Simulation summary

WMoS₃Se, sheet, +1.6% in-plane uniaxial strain perpendicular to the shortest lattice vector, other dimensions fixed
functional: PBE0@PBE
remark: doubtful
VBM depth below vacuum: 6.43 eV

manganese dibromide (MnBr₂), sheet, +0.5% in-plane biaxial strain
functional: r2SCAN0
VBM depth below vacuum: 8.08 eV

PbBi2Te4, sheet
functional: DFT-PBEsol
VBM depth below vacuum: 5.42 eV

HgZnI₄, sheet
functional: LAK
VBM depth below vacuum: 6.16 eV

Pb₃GeSSe₂Te, sheet, uniaxially strained by +1.5% along a shortest lattice vector
functional: DFT-PBEsol
remark: doubtful
VBM depth below vacuum: 4.63 eV

SnGeSe₂, sheet, +2.4% in-plane biaxial strain
functional: DFT (LDA)
VBM depth below vacuum: 5.05 eV

cobalt dichloride (CoCl₂), sheet, uniaxially strained by +2% along a shortest lattice vector
functional: WC
VBM depth below vacuum: 6.25 eV

Hf3S4Se2, sheet, +0.75% biaxial strain in its plane
functional: DFT-r2SCAN
remark: doubtful
VBM depth below vacuum: 6.32 eV